Na2Mn2TiS6 (C2/m) was studied in r²SCAN, where its average Bader volume per Na atom equals 9.3 Å^3, its average Bader volume per Mn atom equals 10.2 Å^3, its average Bader volume per Ti atom equals 8.8 Å^3 and its average Bader volume per S atom equals 28.4 Å^3.

Within r²SCAN, La3Cu2Au3 (Cmcm) is found to have a per-atom electron population of the occupied Au(5d) states of 9.6 and a mean energy of the filled gold 5d states measured from the Fermi level of -5.04 eV.

tetragonal Y$_2$ScAlC (P4/mmm, No. 123) was studied in r²SCAN, where its aluminum electric field gradient (V$_{zz}$) equals -0.64 ×10²¹ V/m², its EFG asymmetry (Al) equals 0.00, its Al quadrupolar coupling constant C$_Q$ (absolute value) equals 2.26 MHz, its highest ν$_{NQR}$(Al) equals 0.678 MHz, its carbon electric field gradient (V$_{zz}$) equals -0.26 ×10²¹ V/m² and its EFG asymmetry (C) equals 0.00.

tetragonal Ca$_2$MgIn (P4/mmm, No. 123) was studied in r²SCAN, where its G equals 23.8 GPa, its elastic modulus equals 57.5 GPa, its Poisson's ratio equals 0.21, its density equals 3.13 g/cm3, its inverse volume compressibility equals 32.7 GPa and its universal anisotropy index (5G_V/G$_R$ + K$_V$/K$_R$ − 6) equals 2.1.

triclinic AgV$_2$F$_{12}$ (P$\bar{1}$, No. 2) was studied in r²SCAN+rVV10, where its spin splitting between the valence band edges equals 0.06 eV and its onset of opposite-spin states above the bottom of the conduction band equals 0.91 eV.

tetragonal MnIr$_3$ (I4/mmm, No. 139) was studied in r²SCAN, where its largest local spin moment inside an integration sphere equals 3.45 Bohr magnetons.

hexagonal Au$_2$ZnGa$_2$ (P6$_3$/mmc, No. 194) was studied in r²SCAN, where its Drude plasma energy ħΩ_p equals 6.64 eV, its square root of the mean-square Fermi velocity equals 9.84 ×10⁵ m/s, its electrical resistivity times electron MFP equals 11.6 ×10⁻¹⁶ Ω m², its lowest plasma frequency ω$_p$ equals 5.64 eV, its plasma frequency along the direction where it is highest equals 7.08 eV and its ρλ product along the best axis equals 10.6 ×10⁻¹⁶ Ω m².

Sr3Pd4Ge2 (C2/m) was studied in r²SCAN, where its perceptual lightness L* equals 75, its a* value equals 0.00, its b* value equals 6 and its CIE 1976 a,b chroma equals 6.

barium cerium silver sulfide (Ba2CeAg2S5) (C2/m) was studied in r²SCAN+rVV10, where its per-atom electron population of the occupied Ag(4d) states equals 9.8, its band center ε_4d − E$_{VBM}$ of occupied Ag states equals -3.56 eV, its per-atom electron population of the occupied Ba(5p) states equals 6.0, its band center ε_5p − E$_{VBM}$ of occupied Ba states equals -12.43 eV, its per-atom electron population of the occupied Ce(5d) states equals 2.2 and its per-atom electron population of the occupied Ce(4f) states equals 1.0.

Within r²SCAN, tetragonal Hf$_4$CuGe (I422, No. 97) is found to have a d(log moment)/d(log volume) of 10.1 and an inverse volume compressibility of 132 GPa.

tetragonal Ru$_2$GaSn (P4/mmm, No. 123) was studied in r²SCAN, where its interband contribution to ε$_2$ at 3 eV equals 11 and its interband contribution to ε$_2$ at 5 eV equals 6.4.

Within r²SCAN+rVV10, rhombohedral K$_4$LiCe$_3$Se$_8$ (R$\bar{3}$m, No. 166) is found to have a transport spin polarization P$_t$ of 100 %.

Within r²SCAN, Sr3Mg4Ag4 (Immm) is found to have a d$_{NN}$(Mg–Ag) of 2.85 Å and a d$_{NN}$(Sr–Ag) of 3.33 Å.

monoclinic Y$_3$Cu$_4$In$_7$ (C2/m, No. 12) was studied in r²SCAN, where its theoretical band gap equals 0.00 eV.

orthorhombic Mg$_2$Au$_3$Al (Cmmm, No. 65) was studied in r²SCAN, where its theoretical band gap equals 0.00 eV.

Au4GaBi2Sb (P2/m) was studied in r²SCAN, where its interband contribution to ε$_2$ at 0.5 eV equals 165, its interband contribution to ε$_2$ at 0.75 eV equals 95, its interband contribution to ε$_2$ at 1 eV equals 51, its interband contribution to ε$_2$ at 1.25 eV equals 36, its interband contribution to ε$_2$ at 1.5 eV equals 30 and its interband contribution to ε$_2$ at 2 eV equals 21.